DFT results

r²SCAN + T-matrix and Boltzmann transport gives a P substitutional on O (PO) in ZnInGaO4 (space group R3m) (ordered model, (3 Ga + 1 Zn)-coordinated O site, charge +1, P relaxed off the site, no free-carrier scattering, 1e20 defects/cm³, averaged over directions) (remark: this method missed its lab check on dopants that give free carriers; the defect's scattering is probably a little low; the real, disordered material conducts heat much less well) a phonon thermal conductivity at 300 K with defect-induced force-constant changes but no mass difference of 18.9 W/m·K.